DFT results

alpha-quartz GeO2, bromine at the oxygen position (BrO) by r²SCAN (remark: this charge state isn't settled) -> closest bromine–germanium distance, charge state -1 2.22 Å, distance of the Br atom from the lattice site, charge -1 0.41 Å